r2SCAN+U gives Fe₂(AsO₄)(PO₄) [C2, no. 5] a formation energy of -1.8 eV atom⁻¹.
r2SCAN+U gives Rb2TlCrF6 [Fm-3m] a calculated E_gap of 4.2 eV.
the learned potential PET-OMATPES, at its own relaxed structure and not DFT's predicts that CsKUF₇ [Pmmn, no. 59] has a volume after relaxation with a machine-learning potential only of 19.96 Å³/atom, a ML-potential formation energy at its own relaxed geometry of -3.601 eV atom⁻¹ and an E_hull (ML potential only, no DFT relaxation) of 27 meV/atom.
DFT-r2SCAN predicts that MnTh₂N₃ [Immm, no. 71] has a mass density of 10.76 g cm⁻³, an energy relative to competing phases of -15 meV/atom, a cohesive energy of 6.48 eV atom⁻¹ and a DOS at E_F of 0.25 per eV per atom. Measurements on it find a density of 10.796 g/cm³ (U2CrN3 type, X-ray density, X-ray diffraction).